{"compound": "Zn diffusion along the coincidence interface of Cu(111) with Si-terminated 3C-SiC(111)", "system": "matched at 13:9 surface cells, rotated by 13.9°, SiC strained by -1.4% and -1.4%", "method": "GGA-PBEsol", "remark": "the same calculation in r2SCAN missed its lab check; an idealized interface", "migration barrier of the pair of substitutional Zn and a vacancy on Cu sites (along [-101]) [eV]": 0.79, "migration barrier of the pair of substitutional Zn and a vacancy on Cu sites (along [1-21]) [eV]": 0.79}